Calculated properties

harmonic phonons (r2SCAN+U, with PBE+U's Born charges) run on CoNiO2 (R-3m) finished: r2SCAN+U frequency of the lowest zone-center optical mode (imaginary reported as negative) = 198 cm⁻¹, highest zone-centre mode frequency from r²SCAN+U, neglecting LO–TO splitting = 541 cm⁻¹, r2SCAN+U frequency of the lowest cell-doubling zone-boundary phonon (imaginary modes listed as negative) = 123 cm⁻¹, r2SCAN+U most negative phonon frequency (0 if no imaginary modes) = 0 cm⁻¹, upper limit of the r²SCAN+U phonon spectrum = 568 cm⁻¹, mean phonon wavenumber at the r²SCAN+U level = 311 cm⁻¹
harmonic phonons (r2SCAN+U, with PBEsol+U's Born charges) run on Fe4(OH)F7 (P1) finished: r2SCAN+U frequency of the lowest zone-center optical mode (imaginary reported as negative) = 111 cm⁻¹, highest zone-centre mode frequency from r²SCAN+U, neglecting LO–TO splitting = 3540 cm⁻¹, r2SCAN+U frequency of the lowest cell-doubling zone-boundary phonon (imaginary modes listed as negative) = 84 cm⁻¹, r2SCAN+U most negative phonon frequency (0 if no imaginary modes) = 0 cm⁻¹, upper limit of the r²SCAN+U phonon spectrum = 3561 cm⁻¹, mean phonon wavenumber at the r²SCAN+U level = 380 cm⁻¹
r2SCAN+U, harmonic run on Li4WO5 (Cm) finished: r2SCAN+U frequency of the lowest zone-center optical mode (imaginary reported as negative) = 54 cm⁻¹, highest zone-centre mode frequency from r²SCAN+U, neglecting LO–TO splitting = 852 cm⁻¹, r2SCAN+U frequency of the lowest cell-doubling zone-boundary phonon (imaginary modes listed as negative) = 27 cm⁻¹, r2SCAN+U most negative phonon frequency (0 if no imaginary modes) = 0 cm⁻¹, upper limit of the r²SCAN+U phonon spectrum = 867 cm⁻¹, mean phonon wavenumber at the r²SCAN+U level = 395 cm⁻¹
harmonic phonons (r2SCAN+U, with PBEsol+U's Born charges) run on CoCuLi2O4 (P2/m) finished: r2SCAN+U frequency of the lowest zone-center optical mode (imaginary reported as negative) = 221 cm⁻¹, highest zone-centre mode frequency from r²SCAN+U, neglecting LO–TO splitting = 587 cm⁻¹, r2SCAN+U frequency of the lowest cell-doubling zone-boundary phonon (imaginary modes listed as negative) = 84 cm⁻¹, r2SCAN+U most negative phonon frequency (0 if no imaginary modes) = 0 cm⁻¹, upper limit of the r²SCAN+U phonon spectrum = 636 cm⁻¹, mean phonon wavenumber at the r²SCAN+U level = 396 cm⁻¹
harmonic phonons (r2SCAN+U, with PBEsol+U's Born charges) run on MnNi3O4 (Cmmm) finished: r2SCAN+U frequency of the lowest zone-center optical mode (imaginary reported as negative) = 168 cm⁻¹, highest zone-centre mode frequency from r²SCAN+U, neglecting LO–TO splitting = 546 cm⁻¹, r2SCAN+U frequency of the lowest cell-doubling zone-boundary phonon (imaginary modes listed as negative) = 122 cm⁻¹, r2SCAN+U most negative phonon frequency (0 if no imaginary modes) = 0 cm⁻¹, upper limit of the r²SCAN+U phonon spectrum = 560 cm⁻¹, mean phonon wavenumber at the r²SCAN+U level = 310 cm⁻¹
harmonic phonons (r2SCAN+U, with PBEsol+U's Born charges) run on Li3O12P3V2 (R-3) finished: r2SCAN+U frequency of the lowest zone-center optical mode (imaginary reported as negative) = 112 cm⁻¹, highest zone-centre mode frequency from r²SCAN+U, neglecting LO–TO splitting = 1239 cm⁻¹, r2SCAN+U frequency of the lowest cell-doubling zone-boundary phonon (imaginary modes listed as negative) = 72 cm⁻¹, r2SCAN+U most negative phonon frequency (0 if no imaginary modes) = 0 cm⁻¹, upper limit of the r²SCAN+U phonon spectrum = 1280 cm⁻¹, mean phonon wavenumber at the r²SCAN+U level = 489 cm⁻¹
harmonic phonons (r2SCAN+U, with PBEsol+U's Born charges) run on Zn2VPO6 (R3) finished: r2SCAN+U frequency of the lowest zone-center optical mode (imaginary reported as negative) = 108 cm⁻¹, highest zone-centre mode frequency from r²SCAN+U, neglecting LO–TO splitting = 802 cm⁻¹, r2SCAN+U frequency of the lowest cell-doubling zone-boundary phonon (imaginary modes listed as negative) = 86 cm⁻¹, r2SCAN+U most negative phonon frequency (0 if no imaginary modes) = 0 cm⁻¹, upper limit of the r²SCAN+U phonon spectrum = 822 cm⁻¹, mean phonon wavenumber at the r²SCAN+U level = 413 cm⁻¹
harmonic phonons (r2SCAN+U, with PBEsol+U's Born charges) run on rhombohedral iron trifluoride finished: r2SCAN+U frequency of the lowest zone-center optical mode (imaginary reported as negative) = 110 cm⁻¹, highest zone-centre mode frequency from r²SCAN+U, neglecting LO–TO splitting = 634 cm⁻¹, r2SCAN+U frequency of the lowest cell-doubling zone-boundary phonon (imaginary modes listed as negative) = 71 cm⁻¹, r2SCAN+U most negative phonon frequency (0 if no imaginary modes) = 0 cm⁻¹, upper limit of the r²SCAN+U phonon spectrum = 661 cm⁻¹, mean phonon wavenumber at the r²SCAN+U level = 294 cm⁻¹
harmonic phonons (r2SCAN+U, with PBEsol+U's Born charges) run on CoLi2O3 (Fddd) finished: r2SCAN+U frequency of the lowest zone-center optical mode (imaginary reported as negative) = 145 cm⁻¹, highest zone-centre mode frequency from r²SCAN+U, neglecting LO–TO splitting = 696 cm⁻¹, r2SCAN+U frequency of the lowest cell-doubling zone-boundary phonon (imaginary modes listed as negative) = 83 cm⁻¹, r2SCAN+U most negative phonon frequency (0 if no imaginary modes) = 0 cm⁻¹, upper limit of the r²SCAN+U phonon spectrum = 704 cm⁻¹, mean phonon wavenumber at the r²SCAN+U level = 423 cm⁻¹
harmonic phonons (r2SCAN+U, with PBEsol+U's Born charges) run on LiMnNi2O4 (Cmmm) finished: r2SCAN+U frequency of the lowest zone-center optical mode (imaginary reported as negative) = 160 cm⁻¹, highest zone-centre mode frequency from r²SCAN+U, neglecting LO–TO splitting = 580 cm⁻¹, r2SCAN+U frequency of the lowest cell-doubling zone-boundary phonon (imaginary modes listed as negative) = 100 cm⁻¹, r2SCAN+U most negative phonon frequency (0 if no imaginary modes) = 0 cm⁻¹, upper limit of the r²SCAN+U phonon spectrum = 638 cm⁻¹, mean phonon wavenumber at the r²SCAN+U level = 341 cm⁻¹
harmonic phonons (r2SCAN+U, with PBEsol+U's Born charges) run on CrF6Li3 (R3) finished: r2SCAN+U frequency of the lowest zone-center optical mode (imaginary reported as negative) = 159 cm⁻¹, highest zone-centre mode frequency from r²SCAN+U, neglecting LO–TO splitting = 549 cm⁻¹, r2SCAN+U frequency of the lowest cell-doubling zone-boundary phonon (imaginary modes listed as negative) = 80 cm⁻¹, r2SCAN+U most negative phonon frequency (0 if no imaginary modes) = 0 cm⁻¹, upper limit of the r²SCAN+U phonon spectrum = 658 cm⁻¹, mean phonon wavenumber at the r²SCAN+U level = 326 cm⁻¹